Calculated properties

[PBEsol on r2SCAN+rVV10 geometries] a free-standing (110) film of 4 cation layers cut from α-PbO2-type (Pbcn) TiO2, indexed on a 4.5 × 5.5 × 4.9 Å cell, bare (remark: not checked against measurements; these methods wrongly put other TiO2 phases below rutile): energy relative to the bulk rutile (P42/mnm) phase = 255.5 meV per cation, energy of the crystal that it was cut from relative to the bulk rutile (P42/mnm) phase = -23.0 meV per cation